At the MACE-MPA-0 (machine-learned potential) level, In<sub>4</sub>Al<sub>2</sub>NSb<sub>5</sub> in Pm shows a min. optical phonon freq. at Γ (imag. as negative) of 33.58 cm-1.
According to PET-OMat-S (machine-learned potential), MgSn<sub>8</sub> in I4/mmm has a min. optical phonon freq. at Γ (imag. as negative) of -27.72 cm-1.
At the HSE06 level, Ti<sub>2</sub>RuSi<sub>2</sub> in Immm (+0.8% biaxial strain in the (001) plane) shows a min. optical phonon freq. at Γ (imag. as negative) of 146.8 cm-1.
At the HSE06+D3(BJ) level, H3BOF4 in P-1 shows a min. optical phonon freq. at Γ (imag. as negative) of 57.87 cm-1.
According to r2SCAN, PdAg<sub>5</sub> in Cmmm (+2.4% biaxial strain in the (100) plane) has a min. optical phonon freq. at Γ (imag. as negative) of 80.85 cm-1.
At the PBEsol level, HfTiGe<sub>2</sub> in R-3m shows a min. optical phonon freq. at Γ (imag. as negative) of 156.9 cm-1, a phonon-limited basal-plane resistivity at 300 K of 47.12 uOhm cm, a phonon-limited resistivity along the c axis at 300 K of 35.76 uOhm cm, a λ<sub>e</sub>-ph of 0.247 and a 300 K electron mean free path of 9.016 nm.
At the r2SCAN level, L12 CrPt<sub>3</sub> in Pm-3m (+1.5% biaxial strain in the (001) plane, other dimensions held) shows a min. optical phonon freq. at Γ (imag. as negative) of 109.1 cm-1.
According to PET-OMat-S (machine-learned potential), L12 Mn<sub>3</sub>Pt in Pm-3m has a min. optical phonon freq. at Γ (imag. as negative) of 132.6 cm-1.
According to SOGGA, In<sub>2</sub>GaAsPSb in Cm has a min. optical phonon freq. at Γ (imag. as negative) of 43.40 cm-1.
According to r2SCAN, Nb<sub>2</sub>TiSiC<sub>4</sub> in P3m1 (+4.5% shear strain between [1-100] and [0001]) has a min. optical phonon freq. at Γ (imag. as negative) of 84.94 cm-1.
At the r2SCAN+D3(BJ) level, C<sub>2</sub>Br<sub>4</sub>S<sub>2</sub> in P2<sub>1</sub>/c shows a min. optical phonon freq. at Γ (imag. as negative) of 18.37 cm-1, an average ε<sub>∞</sub> of 3.650 and a zero-frequency electronic refractive index (directional average) of 1.911.
According to Stillinger-Weber (force field), Zn<sub>2</sub>SeTe in P3m1 has a min. optical phonon freq. at Γ (imag. as negative) of 44.21 cm-1.
According to HSEsol, BaN2 in C2/c has a min. optical phonon freq. at Γ (imag. as negative) of 87.88 cm-1.
According to r2SCAN, In<sub>4</sub>GaN<sub>3</sub>As<sub>2</sub> in R3m has a min. optical phonon freq. at Γ (imag. as negative) of 28.30 cm-1.
At the PET-MAD-S 1.6 (machine-learned potential) level, Ga<sub>5</sub>N<sub>2</sub>As<sub>3</sub> in R3m shows a min. optical phonon freq. at Γ (imag. as negative) of 49.94 cm-1.
According to PBEsol, delafossite YCuO<sub>2</sub> in R-3m (+0.8% biaxial strain in the (0001) plane) has a min. optical phonon freq. at Γ (imag. as negative) of 122.8 cm-1 and a lattice contribution to the thermal conductivity normal to the c axis at 300 K of 15.39 W m⁻¹ K⁻¹.